r2SCAN+rVV10 predicts that the (010) surface of Fe3CoNi6 in P21/m (8.0 Å film) has a magnetic moment of 1.5 μB/atom.
GGA-PBEsol gives Mn₂IrN (112̄0) in P6̄m2 (film thickness 4.0 Å) (remark: doubtful: the cell isn't fully relaxed) a magnetic moment of 1.2 μB/atom.
HSE06 hybrid DFT gives SrLaCo₂O₅ in P4/mmm a magnetic moment of 0.8 μB/atom.
r2SCAN+rVV10 gives Hf₂CrN₃ in I4/mmm a magnetic moment of 0.5 μB/atom.